{"formula": "Hf4Si2CN", "sg": "P-3m1", "xc": "HSE12s", "bulk modulus B [GPa]": 184}
{"formula": "tetragonal MnPt5Ga4", "sg": "P4/mmm", "xc": "DFT (PBEsol)", "bulk modulus B [GPa]": 191}
{"formula": "tetragonal NaTl2TaSe4", "sg": "I-42m", "xc": "GAM", "bulk modulus B [GPa]": 17}
{"formula": "tetragonal CdZn4S2Se3", "sg": "I-4m2", "xc": "PBEsol+D3(BJ)", "bulk modulus B [GPa]": 74}
{"formula": "Na3CaYTe4", "sg": "P-43m", "xc": "PET-OMat-S (machine-learned potential)", "bulk modulus B [GPa]": 26}
{"formula": "Ti2TaW5", "sg": "P42/mmc", "xc": "EAM (force field)", "bulk modulus B [GPa]": 229}
{"formula": "monoclinic Ga4AlSb5", "sg": "Cm", "xc": "DFT (PBEsol)", "remark": "doubtful: it relaxed to a cell whose proportions differ from the given one's by over 8%", "bulk modulus B [GPa]": 52}
{"formula": "Sc4RuAg3", "sg": "P4/mmm", "xc": "DFT (PBEsol)", "bulk modulus B [GPa]": 103}
{"formula": "Pt4AuNi5", "sg": "P4/mmm", "xc": "EAM (force field)", "bulk modulus B [GPa]": 198}
{"formula": "tetragonal Ca5Pt2Sn", "sg": "I4/mcm", "case": "at the lattice parameters of Sr5Pt2Sn", "xc": "DFT (PBEsol)", "bulk modulus B [GPa]": 19}
{"formula": "tetragonal Mg4PtCu3", "sg": "P4/mmm", "xc": "HSE06 hybrid DFT", "bulk modulus B [GPa]": 78}
{"formula": "tetragonal Ru3Mo3Ni2", "sg": "P4mm", "xc": "HSE06 hybrid DFT", "bulk modulus B [GPa]": 276}
{"formula": "LuCuO2", "sg": "R-3m", "xc": "r2SCAN meta-GGA", "bulk modulus B [GPa]": 134}
{"formula": "orthorhombic Mn2Fe4PtNi5", "sg": "Pmm2", "xc": "PET-OMat-S (machine-learned potential)", "bulk modulus B [GPa]": 112}
{"formula": "Pd3RuTe6", "sg": "Cm", "xc": "MACE-MPA-0 (machine-learned potential)", "bulk modulus B [GPa]": 41}
{"formula": "hexagonal CrS (chromium(II) sulfide)", "sg": "P63/mmc", "xc": "r2SCAN meta-GGA", "remark": "not the ground state", "bulk modulus B [GPa]": 80}
{"formula": "tetragonal Ba2CoLiN", "sg": "P4/mmm", "case": "at the lattice parameters of Ba2CoAgN", "xc": "PET-OMat-S (machine-learned potential)", "bulk modulus B [GPa]": 49}
{"formula": "monoclinic La4GeAsTe2", "sg": "P2/m", "xc": "PET-MAD-S 1.6 (machine-learned potential)", "bulk modulus B [GPa]": 52}
{"formula": "cubic La3PbB", "sg": "Pm-3m", "xc": "PET-OMat-S (machine-learned potential)", "bulk modulus B [GPa]": 46}
{"formula": "cubic NbV4Co", "sg": "F-43m", "xc": "DFT (PBEsol)", "bulk modulus B [GPa]": 181}
{"formula": "tetragonal Rb2TaSBr5", "sg": "I4mm", "xc": "PET-OMAD-S (machine-learned potential)", "bulk modulus B [GPa]": 13}
{"formula": "monoclinic HfZrO4 (HZO)", "sg": "Pm", "xc": "DFT (PBEsol)", "bulk modulus B [GPa]": 240}
{"formula": "monoclinic Ni2Cu4Al7Sn", "sg": "Pm", "xc": "MACE-MPA-0 (machine-learned potential)", "bulk modulus B [GPa]": 100}
{"formula": "tetragonal Ta3Ti3In2", "sg": "I4mm", "xc": "r2SCAN meta-GGA", "bulk modulus B [GPa]": 136}